compound & space group & method & remark & result \\
\hline
MoNe2S2 & P-3m1 & HSE06 & - & computed E_gap 1.8 eV \\
N3NbTi & R-3 & DD-r2SCANH with spin-orbit coupling & - & smallest vertical gap relative to the band gap Eg, both from DD-r2SCANH 0.08 eV \\
AsHSi & R3c & r2SCAN+rVV10 & - & ρ_calc 3.15 g/cc; energy above the lowest-energy combination of other phases 95 meV atom⁻¹; atomisation energy per atom 3.39 eV per atom \\
FI6Li4V & Cm & r2SCAN+U+rVV10 & the magnetic order is undecided & maximum local moment m_max 2.00 μ_B; saturation magnetisation μ_0M_s 0.00 T; energy gain of the FM state over the most stable alternative spin configuration 0.0 meV per magnetic atom \\